Computed values

| formula | space group | method | hole mass (harmonic mean over directions) [m_e] | median energy of the optical transitions [eV] | energy of mixing from TeO3 and WO3 in the R-3c structure [meV/atom] |
|---|---|---|---|---|---|
| WTe3O12 | R-3 | DFT (r2SCAN) | 3.761 | 6.563 | 1.049 |